{"formula": "transition state for P diffusion into Ni/Si-terminated NiSi(111)", "case": "axes b < a < c, 1.3 P atoms/nm², between its most stable site up to 2.15 Å deep and that 2.15 to 4.3 Å deep", "xc": "rev-vdW-DF2", "remark": "the saddle leads to a state with a displaced host atom", "P–Si nearest-neighbour distance [Å]": 2.24, "net Bader charge of P [e]": -1.03}